DFT results

wurtzite GaN co-doped with Zn (12.5% of cation sites) and Zr (12.5% of cation sites), 0 GPa, Ga36Zn6Zr6N48 quasirandom supercell, single configuration by HSE06 (remark: not checked against measurements) → unit-cell parameter a 3.257 Å, c-axis lattice constant 5.203 Å
monoclinic zirconia, Hf-O pair (Hf(Zr)–O(i)), defect charge +2, C1 point symmetry by RPBE at r2SCAN's lattice → average O–O bond length over 2 bonds to the defect O 1.500 Å
gas-phase protolysis Ru(C2H5)Cp(CO)2 + N2H4 → Ru(NH2NH)Cp(CO)2 + C2H6 by transition-state theory with Eckart tunneling on ωB97M-V//ωB97X-D3(BJ) (remark: this method missed its lab check on rates) → decadic logarithm of the fraction of reactive collisions in the infinite-pressure limit at 100 °C -36.4, decadic logarithm of the fraction of reactive collisions in the infinite-pressure limit at 200 °C -30.1, decadic logarithm of the fraction of reactive collisions in the infinite-pressure limit at 300 °C -25.9, decadic logarithm of the fraction of reactive collisions in the infinite-pressure limit at 400 °C -22.8
gas-phase reaction MoCl5 + cyclo[OSiH2OSiH2] → Mo(OSiH2OSiH2Cl)Cl4, second reactant: a molecular model of a siloxane ring of two Si; surface modeled: silica by r2SCAN-D4//ωB97X-D3(BJ) (remark: not checked against measurements) → activation enthalpy at 298 K relative to the separated reactants on the doublet surface -39.3 kJ/mol
Si2=N• dangling bond near the Si3N4/Si(001) interface, 4.1 Å from interface 2 on the amorphous Si3N4 side by TASK (remark: one site in one model; one charge is only metastable; the glass itself may hold the carrier; the same calculation in HSE06 missed its lab check) → ε(0/-1) − E_VBM, Si -0.64 eV
a-InGaZnO4, reaction In-O + H2O → In-OH + H-O of one molecule with one In-O bond, one representative scissile bond (2.19 Å), attacked In centre bound to 6 O, leaving-group O bound to 4 In at 108°, 112° and 139° to the scissile bond by PBE0-D3(BJ) on r2SCAN+rVV10 geometries (remark: the same calculation in r2SCAN+rVV10 missed its lab check on reaction energies; a learned potential made the glass; other bonds change too; the search is unsure in glasses with a metal; the attacked bond doesn't fully break) → reaction energy relative to the gas-phase molecule and the pristine glass (negative = exothermic) 0.61 eV
adsorbed C atom on the Si-terminated CoSi2(111) surface precovered with 3.6 CO/nm², slab cell with a surface area of 1.12 nm² by optB88-vdW//rev-vdW-DF2 (remark: the same calculation in rev-vdW-DF2 missed its lab check on clean surfaces) → formation energy with CH4(g) and H2(g) as reference states 3.54 eV
(0001) face of ruthenium with 25% of its hcp hollows filled by oxygen in a 2×2 superstructure, Cl atom (in Cl3Hf; bonded to Hf) of the adsorbed product of the step HfCl4 → HfCl3* + Cl*, coverage = 0.99/nm2 by RPBE ΔSCF on r2SCAN+rVV10 geometries (remark: its lab check passed, but had no case like this; the product may have lower forms) → Cl 2p3/2 core-level binding energy relative to E_F (calibrated against one experimental peak) 198.18 eV
hydroxyl-covered monoclinic HfO2(001) with a bridging OH density of 7.6 × 10¹⁴ cm⁻², N atom (in C8H25HfN4; bonded to H, 2 C and Hf; donating an H bond to O) of reacted Hf(NMe2)4 (turned into C8H25HfN4 (with H from the slab, on Hf and O)), coverage = 0.95/nm2 by HSE06 ΔSCF on r2SCAN+rVV10 geometries (remark: not checked against measurements; other products may be lower) → N 1s binding energy shift relative to N bonded to 2 C and one Hf in gas-phase TDMAH 1.82 eV
Zr5Sn3N in P6_3/mcm, r2SCAN-relaxed structure by r2SCAN + Boltzmann transport with a constant relaxation time (remark: this method missed its lab check on Hall coefficients for a constant mean free path) → ordinary low-field Hall coefficient R_H for B ∥ a at 295 K (negative for electrons) 0.656 ×10⁻¹⁰ m³/C, low-field ordinary Hall coefficient R_H at 295 K for B ∥ c 8.52 ×10⁻¹⁰ m³/C, 295 K ordinary Hall coeff. (low field, avg. over directions, − for electrons, + for holes) 3.28 ×10⁻¹⁰ m³/C
the gas-phase reaction PMe2Cl → PMe2 + Cl by ωB97M-V//PBE0-D3(BJ) → BDE_298 361.8 kJ/mol, Δ_rG (298 K, 1 bar) 322 kJ/mol, Δ_rG (500 K, 1 bar) 294 kJ/mol, Δ_rG (700 K, 1 bar) 267 kJ/mol
a-CaMgSi2O6, reaction Si-O + H2O → Si-OH + H-O of one molecule with one Si-O bond, attack on the Si of one SiO5 unit, at a 1.91 Å bond selected for a low-lying product, leaving O shared by 2 Si and 1 Mg at 93° and 138° to that bond by transition-state theory on r2SCAN+rVV10 (remark: not checked against measurements; a learned potential made the glass; other bonds change too; may be several orders of magnitude too high; the search is unsure in glasses with a metal; the highest of 2 saddles; no tunnelling or back reaction) → log10 of the number of reactions per bond per second at 25 °C when equilibrated with the gas at 1 bar -2.7
hydroxylated wurtzite ZnO(0001) with 5.6 bridging OH per nm², after replacing 1.8 OH per nm² by Br, 1.08 nm² slab cell by r2SCAN+rVV10 (remark: a rebuilt layer, which a real surface needn't reach; the polar slab has an unscreened field) → back bonds broken per computational cell 2
Si(001)-(2×1):H surface, band of the twist of SiH2 bonded to two Si (2 modes per cell) at the reacting site before the step H* + H* → H2(g) (with one atom from each of two neighbouring top atoms that aren't dimerised (SiH-H and SiH-H); each site atom also has an outer H), 2.4 nm² per periodic cell by rev-vdW-DF2 → harmonic freq. (intensity-weighted avg.) 581 1/cm
alpha-quartz SiO2 in P3221, C on Si's site next to interstitial H, charge -1, C1 symmetry, atom: the defect's H, with 1 C as neighbours by r2SCAN → on-site force constant along the stiffest axis (all other atoms fixed) 30.6 eV/Å², middle eigenvalue of the on-site force-constant matrix with all other atoms held fixed 7.57 eV/Å², on-site force constant along the softest direction (all other atoms fixed) 7.02 eV/Å², harmonic zero-point energy difference (H minus D) 100 meV
Cl-covered Ge(111), reaction SiCl2(g) + Cl* → SiCl3* (insertion in a surface bond) at a surface Ge atom, 1.25 nm² cell by rev-vdW-DF2//r2SCAN+rVV10 (remark: not checked against measurements) → E_a (relative to the adsorbed state) 0.46 eV, transition state energy with respect to the isolated reactants 0.21 eV, reverse barrier 1.56 eV, overall energy barrier (largest rise from any state to a later one) 0.46 eV
elementary step HCN* + * → CN* + H* on Ir(111) by rev-vdW-DF2 (remark: not checked against measurements) → reaction energy with each species adsorbed separately 0.10 eV
3C-SiC:Al (F-43m, 1.56% of C sites, [Al] = 7.6×10²⁰ cm⁻³), periodic dopants in the neutral charge state, lattice vectors of the r2SCAN-relaxed undoped host, spin-orbit effects omitted by LAK on r2SCAN geometries (remark: not checked against measurements) → rms hole–defect scattering matrix element of the dopant multiplied by supercell volume Ω, for q = 0.62 Å⁻¹ at 0.14 eV from the valence band maximum 24 eV Å³
an isolated pair of neutral Ru and Au atoms, lowest electronic state found, classical scattering by the repulsive part of the potential, by centre-of-mass energy by scalar-relativistic MP2 (remark: not checked against measurements) → σ_MT(E = 100 eV) 5.20 Å²
neutral Ba atom interacting with a neutral Hg atom in vacuum, CM-frame energies, classical scattering off the repulsive wall of the lowest electronic state found by scalar-relativistic r2SCAN (remark: not checked against measurements) → σ_MT(E = 100 eV) 6.07 Å², σ_MT(E = 300 eV) 3.96 Å², σ_MT(E = 1000 eV) 2.33 Å², σ_MT(E = 3000 eV) 1.30 Å²
SiO2 on (001)-oriented Si (structure model 2), Si dangling bond (backed by three Si, a centre of the Pb family) near the interface, 1.2 Å into the Si from interface 2, total charge 0, reaction: Si-H + H2O → Si-OH + H2 by RPBE (remark: one path at one site in one model; a route with other bond changes is lower; not checked against measurements) → energy barrier from the initial state to the transition state 1.73 eV, reverse barrier 2.03 eV
one In atom on free-standing monolayer 1H-TaS2 with one Ta vacancy by r2SCAN+rVV10 on rev-vdW-DF2 geometries (remark: not checked against measurements; the highest hop lies on one face, not in the crossing; noisy, as this method makes the sheet falsely magnetic) → E_b for penetration through the sheet, from the most stable site 2.31 eV
organosilicate glass (SiCOH) with one methyl group to each Si (modelled as Si22C22O33H66), one CO molecule, at one cell's bottleneck, centred 1.76 Å from the nearest atom of the undisturbed glass, closest contact O to H 2.34 Å by r2SCAN+rVV10 (remark: not checked against measurements; the glass is a bond-switching model) → E_TS − E_gas for permeation (TS: highest point of the easiest path through the glass, gas: free-gas reference state) 0.15 eV, energy barrier for diffusion along the easiest path through the glass (highest point minus lowest-energy site) 0.41 eV, ΔZPE (permeation barrier) 0.04 eV
CH2NH* decomposition to CHNH* + H* on the Si termination of C49-TiSi2(021) in the a < c < b cell setting by r2SCAN+rVV10//rev-vdW-DF2 (remark: not checked against measurements; the surface itself rearranges) → reaction energy with each species adsorbed separately 0.13 eV